{"formula": "ordered MoS0.5Te1.5", "sg": "P3m1", "case": "neutral vacant sulfur site, calculated in a cell of 24 atoms", "xc": "rev-vdW-DF2", "remark": "doubtful", "total magnetization of the cell [Bohr magnetons]": 0.125, "largest atomic spin magnetic moment [Bohr magnetons]": 0.039}
{"formula": "Fe3NiB4", "sg": "Pm", "xc": "DFT-PBEsol", "atomic volume [Å^3/atom]": 7.7}
{"formula": "Ga4PN2As", "sg": "Pmm2", "xc": "DFT-PBE", "atomic volume [Å^3/atom]": 16.5}
{"formula": "LuAlTa2O8", "sg": "Immm", "xc": "SevenNet-0 (machine-learned potential)", "compression modulus [GPa]": 179}